First-principles data

TiNiSi₂ (space group P4/mmm, no. 123), (010) plane strained biaxially by +1.5%, remaining dimensions unchanged; GGA-PBEsol; mean distance to the nearest neighbour: 2.585 Å; shortest distance from Ni to its first shell of neighbours: 2.585 Å; longest distance from Ni to its first shell of neighbours: 2.687 Å